Computed values

We ran PBEsol+SOC on As2Co2Zr (I4/mmm, #139) and found that its density of states within about 0.2 eV of the Fermi level is 0.511 states/eV per atom, its largest spin moment on one atom is 0.574 μB and its largest orbital moment on one atom, in size is 0.031 μB.
When BCaPt3 (P-6m2, #187) is calculated with r2SCAN, the density of states within about 0.2 eV of the Fermi level is 0.139 states/eV per atom, the Drude plasma energy (mean over directions) is 3.967 eV, the Drude plasma energy (in the basal plane) is 4.010 eV, the Drude plasma energy (along c) is 3.878 eV, the resistivity times mean free path, ρλ (mean over directions) is 26.83 10⁻¹⁶ Ω m² and the resistivity times mean free path, ρλ (in the basal plane) is 27.31 10⁻¹⁶ Ω m².